DFT results

The reaction [C4H9O3P]H* + Hf(OtBu)4 → [C4H9O3P]Hf(OtBu)3* + tBuOH (Hf(OtBu)4 = tetrakis(tert-butoxo)hafnium) at a full inhibitor layer of butylphosphonic acid (bound by BuPO3H2 + OH* → PC4H10O3* + H2O; 3.4 per nm²), less one molecule per cell, on a-SiO2 with a surface OH coverage of 4.1 per nm² (1.45 nm² supercell, gas pressure 10 Pa) was studied in transition-state theory on ωB97M-V//r²SCAN+rVV10 (remark: not checked against measurements; a chelated product may be lower; an upper limit; one patch of a glass that a learned potential made; the slab has a lower form; with estimated vibrations), where its base-10 logarithm of the per-site net rate in s⁻¹ at 150 °C, assuming no competing reactions equals 4.1, its base-10 logarithm of the per-site net rate in s⁻¹ at 250 °C, assuming no competing reactions equals 4.0 and its base-10 logarithm of the per-site net rate in s⁻¹ at 350 °C, assuming no competing reactions equals 4.0.
gaseous GaF3(NHMe2) was studied in PBE0-D3(BJ), where its permanent dipole moment equals 6.76 D, its HOMO level equals -9.66 eV, its calculated ΔE_HOMO-LUMO equals 8.82 eV, its ZPE equals 269.7 kJ mol⁻¹, its molar entropy under standard conditions of pressure, 298 K equals 408 J/(mol K) and its harmonic IR peak position of the most intense band equals 686 cm⁻¹.
A Fe-for-Si substitution (FeSi) in 4H-SiC [P6_3mc, #186] (Wyckoff 2b site, 4-fold coordinated by C, mean neighbour distance 1.89 Å) was studied in DFT-r2SCAN, where its no. of unpaired electrons for defect charge +2 equals 2, its no. of unpaired electrons for defect charge -1 equals 5, its no. of unpaired electrons for defect charge -2 equals 4, its Fe local moment for q = +2 (PAW sphere) equals 2.01 μ_B, its Fe local moment for q = -1 (PAW sphere) equals 3.65 μ_B and its Fe local moment for q = -2 (PAW sphere) equals 3.17 μ_B.
gaseous SnH3(CF3) (name: trihydrido(trifluoromethyl)tin) was studied in ωB97M-V//ωB97X-D3(BJ) (remark: not checked against measurements), where its vertical IP equals 11.26 eV, its AIE equals 9.91 eV, its AEA equals 0.24 eV and its vertical detachment energy (VDE) of the anion equals 1.93 eV.
Within r²SCAN ΔSCF on r²SCAN+rVV10 geometries, a surface Al atom (bonded to 6 Ru and 4 Al, and to Zr of the adsorbate; level with the adsorbate-free surface's top heavy atom) beside intact adsorbed Zr(NMe2)4 on RuAl(110) (clean surface) (surface concentration Γ = 1.00 nm⁻²) (remark: its lab check passed, but had no case like this; its calibration, in a metal, may not carry over) is found to have an Al 2p3/2 core-level binding energy relative to EF (calibrated against one experimental peak) of 71.80 eV.
Within RPBE//r²SCAN+rVV10, the ligand transfer F* + Al(CH3)3 → CH3* + AlF(CH3)2, which hands CH3 to a top Sn atom (originally bonded to 6 F) on (001)-oriented SnF4 surface (simulation cell with a 1.65 nm² cross-section parallel to the surface) (remark: not checked against measurements; its electronic state is in doubt) is found to have a ΔE_ads before reaction (negative if bound) of 0.26 eV.
A Si-for-Hf substitution adjacent to a F-for-O substitution (SiHf–FO) in m-HfO2 (most stable geometry for each charge state) was studied in DFT-HSE06 (remark: not checked against measurements), where its lowest principal value of the defect elastic dipole, q = +1, Fermi energy at the valence-band maximum (expansion positive) equals -10.7 eV, its middle eigenvalue of the elastic dipole tensor, charge state +1, EF at the valence band maximum (positive for lattice expansion) equals -9.6 eV and its maximum eigenvalue of the elastic dipole tensor Pij for q = +1 and EF = E_VBM (positive = expansive) equals 5.8 eV.
Within PBEsol ΔSCF on r²SCAN+rVV10 geometries, an O atom (bonded to N, and to Si of the surface) of intact adsorbed NO on bare NiSi(010), in the setting Pnma, whose b is the shortest axis (coverage 0.89 per nm²) (remark: not checked against measurements; the thin slab distorts; the surface is metastable, as it has a lower form; at best metastable, as a reacted form is lower) is found to have a ΔBE(O 1s) vs. O bonded to 2 H in gas-phase H2O, after adding the work function Φ of the adsorbate-free surface of -3.91 eV.
Within optB86b-vdW on r²SCAN geometries, vacancy-mediated Mg diffusion in NiAl [Pm-3m, #221] (Ni sublattice, paired with V_Ni, rich limits at the elemental references or the onset of spontaneous vacancy formation, other compounds not considered) (remark: the same calculation in r2SCAN missed its lab check; an upper bound; diffusion in real samples may be far faster) is found to have an activation energy of diffusion with equilibrium vacancies, Ni-rich of 3.50 eV and an activation energy of diffusion with equilibrium vacancies, Al-rich of 2.44 eV.
the gas-phase dissociation SiMe(OMe)2 → Si(OMe)2 + CH3 was studied in ωB97M-V//ωB97X-D3(BJ) (remark: not checked against measurements), where its bond dissociation energy at 0 K equals 1.55 eV.
Zn(acac) adsorbed on Ru(0001) (acac: acetylacetonate) was studied in rev-vdW-DF2, where its total net Bader charge summed over the adsorbate atoms equals -0.41 e, its ΔΦ (after minus before adsorption) at one adsorbate per 1.02 nm² equals -1.34 eV and its ω_max of the adsorbate (harmonic) equals 3061 cm⁻¹.
Within DFT (LDA), the perovskite phase of BaTiO3 ((001) film at +3% biaxial strain, space group Amm2, pseudocubic axes a ≤ b, single domain at 0 K and fixed strain) (remark: the same calculation in r2SCAN+rVV10 missed its lab check; the cell is polar, so this may be a frozen ferroelectric's response) is found to have a smallest principal static dielectric constant εs,min of 21.9, a median eigenvalue of the static permittivity tensor εs of 36.3 and a largest principal static dielectric constant of 66.5.
Within optB88-vdW//rev-vdW-DF2, the reaction CH2C(C)O* → CHC(C)O* + H* on Mo(321) (remark: the same calculation in rev-vdW-DF2 missed its lab check) is found to have a forward barrier Ea,fwd, referenced to the adsorbed reactant of 0.65 eV.
Within r²SCAN+rVV10, Pca2₁ Hf0.5Zr0.5O2 with 6.25% Yb on cation sites, compensated by vacancies on 1.56% of O sites (zero stress, single Hf15Zr15Yb2O63 SQS, single domain, axis 1 ∥ long axis, axis 3 ∥ P (fluorite reference)) (remark: not checked against measurements) is found to have an elastic stiffness constant C11 of 378 GPa, an elastic stiffness constant C22 of 389 GPa, an elastic stiffness constant C33 of 384 GPa, an elastic stiffness constant C23 of 129 GPa, an elastic stiffness constant C13 of 118 GPa and an elastic stiffness constant C12 of 152 GPa.
Within rev-vdW-DF2, the transition state for diffusion of C into the stepped Ir(211) surface (1.4 C atoms/nm², between its most stable site on the surface and that up to 2.15 Å deep) is found to have a maximal displacement magnitude among host atoms of 0.95 angstrom and an energy penalty for host lattice deformation of 1.82 eV.
Within ωB97M-V//ωB97X-D3(BJ), gaseous Mo(O)Me⁺ (cation of: methyloxomolybdenum) is found to have a lowest-energy spin multiplicity of 3.
The reaction Ga(hfac)3* + 3 H* (on O) → Ga vacancy holding 3 H + Ga(hfac)3(g) at a top Ga atom (originally bonded to 3 O) on clean β-Ga2O3(010) surface (simulation cell with a 1.37 nm² cross-section parallel to the surface) was studied in r²SCAN+rVV10 (remark: not checked against measurements; crowded by its periodic images; the surface is metastable, as it has a lower form), where its desorption energy of the etching product equals 3.94 eV.
the reaction Cu(Me-amd)* + O* → Cu* + CH3NC(CH3)(O)NCH3* on Cu(111) (Me-amd: N,N'-dimethylacetamidinate) was studied in rev-vdW-DF2 (remark: this method missed its lab check; no saddle was found on the path), where its activation energy along the proposed path, from separately adsorbed reactants equals 1.46 eV.
a (0001) slab in vacuum with 6 cation layers cleaved from bulk wurtzite ZnO (space group P6_3mc) (2×2 periodicity, ion pairs adsorbed at 2 per 36 Å², NH2⁻ on the positive side and H⁺ on the negative side) was studied in r²SCAN on r²SCAN+rVV10 geometries (remark: not checked against measurements), where its surface formation energy (mean of both faces, relative to the crystal and free NH3 at 0 K) equals 0.7 J/m² and its 0 K formation energy E_form relative to wurtzite bulk (P63mc) and NH3(g) equals 122.6 meV per cation.
Li2IrIn [F-43m, #216] was studied in r²SCAN + spin-orbit coupling + Boltzmann transport (remark: the same calculation in r2SCAN missed its lab check), where its phonon contribution to the electrical resistivity at 295 K equals 9.17 micro-ohm cm, its phonon contribution to the electrical resistivity at 373 K equals 11.9 micro-ohm cm and its phonon contribution to the electrical resistivity at 673 K equals 22.1 micro-ohm cm.
A Ga atom (bonded to 5 O and 1 H; to 4 O without the defect; 2.14 Å from the defect) at interstitial H (charge -1; as H on metal; nearest metals In at 1.8 Å, Ga at 2.1 Å, Ga at 2.6 Å, Ga at 2.8 Å and Ga at 2.8 Å) in a-InGaZnO4 (cooling rate 3 K/ps) was studied in HSE06 on r²SCAN geometries (remark: such values missed their lab check; a learned potential made the glass; usually not the lowest form at this charge; includes a lasting rearrangement of the glass), where its ⁷¹Ga quadrupole coupling constant (C_Q) equals 14.7 MHz.
The reaction O-H* + Ru(tmm)(CO)3 → O-Ru(CO)3(tmm·H)* (Ru(tmm)(CO)3 = tricarbonyl(trimethylenemethane)ruthenium) at a full inhibitor layer of acetylacetone (enol) (bound by Hacac + OH* → C5H7O2* + H2O; 2.8 per nm²), less one molecule per cell, on wz-CoO(0001) with 5.7 bridging OH nm⁻², as a model of the native oxide on cobalt (1.40 nm² supercell, gas pressure 10 Pa) was studied in transition-state theory on r²SCAN+rVV10 (remark: not checked against measurements; from a constrained structure, not a true saddle; other bonds change too; the true top may be higher; with estimated vibrations), where its base-10 logarithm of the per-site net rate in s⁻¹ at 150 °C, assuming no competing reactions equals -12.6, its base-10 logarithm of the per-site net rate in s⁻¹ at 250 °C, assuming no competing reactions equals -10.4 and its base-10 logarithm of the per-site net rate in s⁻¹ at 350 °C, assuming no competing reactions equals -9.1.
Within HSE06-D3(BJ)//r²SCAN+rVV10, ethanol adsorbed on Si(100)-2×1:H, with a single H on every dimer atom (cell footprint 1.18 nm²) (remark: not checked against measurements) is found to have a molecular E_ads, negative for exothermic adsorption of -0.33 eV.
Within transition-state theory on rev-vdW-DF2//r²SCAN+rVV10, the reaction AsH3(g) → AsH2* + H* (dissociative adsorption) at the two atoms of one dimer (bare Ge and bare Ge) on clean Si(001) (2×1) with two atomic layers of Ge on top (cell cross-section 2.36 nm² parallel to the surface) (remark: r2SCAN+rVV10 missed its lab check on barriers) is found to have a log k (base 10, s⁻¹) referenced to the adsorbed state, T = 800 °C of 9.0 and a log k (base 10, s⁻¹) referenced to the adsorbed state, T = 1000 °C of 9.5.
Within PBE0-D3(BJ)//ωB97X-D3(BJ), gaseous HfCl3(OMe) (name: trichloro(methoxo)hafnium) (remark: not checked against measurements) is found to have a vertical IP of 10.83 eV, an AIE of 10.44 eV, an AEA of 0.60 eV and a vertical detachment energy (VDE) of the anion of 2.09 eV.
Within scalar-relativistic Hartree-Fock, a neutral Se atom interacting with a neutral Lu atom in vacuum (state: lowest found, energy reference: free atoms) (remark: not checked against measurements) is found to have an interatomic potential at 0.35 Å of 8341.9 eV, an interatomic potential at 0.4 Å of 5646.8 eV, an interatomic potential at 0.45 Å of 3963.8 eV, an interatomic potential at 0.5 Å of 2854.5 eV, an interatomic potential at 0.6 Å of 1521.0 eV and an interatomic potential at 0.7 Å of 837.5 eV.
Within ωB97M-V//PBE0-D3(BJ), the gas-phase reaction Ga(dmp)3 → Ga(dmp)2 + dmp (dmp: 3-dimethylaminopropyl) (remark: not checked against measurements) is found to have a bond dissociation enthalpy at 298 K of 318.6 kJ mol⁻¹, a ΔG_rxn at 298 K and 1 bar of 250 kJ mol⁻¹, a ΔG_rxn at 500 K and 1 bar of 201 kJ mol⁻¹ and a ΔG_rxn at 700 K and 1 bar of 151 kJ mol⁻¹.
Within DFT-HSE06, H_i in a-In-Ga-Zn-O (In:Ga:Zn = 1:3:2) (average of 5 sites, each surrounded by 1 Ga + 1 Zn) (remark: a learned potential made the glass; not checked against measurements; in r2SCAN it would probably ionise first at some sites) is found to have a lowest saddle-point energy relative to the initial site for one H hop between metals, q = -1 of 0.83 eV.
Within rev-vdW-DF2, the reaction SiOCH(CH2N(CH3)2)(CH3)* → dmap* + Si* on Ni-terminated δ-Ni2Si(100) (axes b < a < c) (dmap: 1-dimethylamino-2-propoxide) (remark: not checked against measurements; the surface itself rearranges) is found to have an energy change of the surface reaction, each species adsorbed on its own of 0.22 eV.
Au adatom on a free-standing 1H-WSe2 monolayer with a nearest-neighbour Se divacancy in the top layer was studied in rev-vdW-DF2 on r²SCAN+rVV10 geometries (remark: not checked against measurements), where its penetration barrier from above, relative to the landing site equals 4.45 eV and its bottom-to-top penetration barrier (Eb) from the as-landed adsorbed state equals 2.35 eV.
An O atom (neighbours Zn at 1.91 Å (which has 4 O), Zn at 1.92 Å (3 O), Zn at 2.12 Å (5 O), Zn at 2.15 Å (5 O); 3.43 Å from the defect) at an O vacancy (charge +1; the missing O was bonded to 1 In and 3 Zn; nearest metals Zn at 1.9 Å, Zn at 2.0 Å, Zn at 2.4 Å, In at 2.6 Å and Zn at 3.1 Å) in amorphous InZnO_x (In/Zn = 1/3) was studied in HSE06 on r²SCAN geometries (remark: not checked against measurements; a learned potential made the glass; it may ionize in a larger cell; this form is never the stable one in HSE06), where its ¹⁷O isotropic hyperfine coupling constant equals -21.7 MHz, its smallest-magnitude principal value of the ¹⁷O hyperfine tensor equals -15.8 MHz, its intermediate-magnitude principal component of the oxygen-17 hyperfine interaction equals -16.1 MHz and its ¹⁷O hyperfine principal value (largest in magnitude) equals -33.2 MHz.
A Ga atom (bonded to 1 H at 1.83 Å and 4 N at 1.99 to 2.02 Å; bonded to the added H; 1.6 Å into the Al0.25Ga0.75N from the interface at the Ga face (0001) of GaN) at interstitial H (charge -1; 2.3 Å into the Al0.25Ga0.75N from the interface at the Ga face (0001) of GaN) in a stack of fully strained Al0.25Ga0.75N on (0001) GaN was studied in r²SCAN ΔSCF on HSE06 geometries (remark: atoms' shifts narrowly missed their lab check; one small model of the interface; the alloy is an ordered stand-in; includes this model's interface dipole), where its EB(Ga 2p) − ⟨EB⟩(Ga 2p inside defect-free GaN) equals -0.60 eV.